First-principles data

| compound | symmetry | theory | result |
|---|---|---|---|
| NiTl2F6 | Fm-3m, cubic | r2SCAN | density 6.41 g/cm³; energy above competing phases 146 meV/atom; cohesive energy 3.52 eV/atom |
| Zr3Sc4O12 | R3, rhombohedral | r2SCAN | density 4.84 g/cm³; energy above competing phases 13 meV/atom; cohesive energy 7.33 eV/atom |
| FeY3C | Cmcm, orthorhombic | PBE | density 5.21 g/cm³; energy above competing phases 192 meV/atom; cohesive energy 5.08 eV/atom; states at Fermi level 0.88 per eV per atom |
| K2LuTe2Cl | P63/mmc | r2SCAN+rVV10 | density 4.58 g/cm³; cohesive energy 3.91 eV/atom |
| In9Sc | C2/m, monoclinic | r2SCAN | density 7.15 g/cm³; cohesive energy 2.71 eV/atom; states at Fermi level 0.43 per eV per atom |
| BaSiOS2 | I-42m, tetragonal | PBE | density 3.15 g/cm³; energy above competing phases 127 meV/atom; cohesive energy 5.01 eV/atom |
| Fe4KO7 | P312, trigonal | r2SCAN+U | density 3.95 g/cm³; states at Fermi level 0.277 per eV per atom |
| InZr6Sc | P-6m2, hexagonal | r2SCAN | density 6.37 g/cm³; energy above competing phases 46 meV/atom; cohesive energy 5.19 eV/atom; states at Fermi level 0.48 per eV per atom |